DFT results

NiAs-type barium oxide (P6<sub>3</sub>/mmc), -1.6% (11-20) biaxial strain by TASK → onset of strong absorption (10 per μm) 5.250 eV, reflectance at 589 nm 10.22 %, refractive index at 589 nm 1.940, extinction coefficient at 589 nm 0.000, refractive index at 193 nm 2.323, extinction coefficient at 193 nm 0.597; vs experiment: unstrained BaO (rock-salt, Fm-3m): refractive index 1.98 (at 589 nm)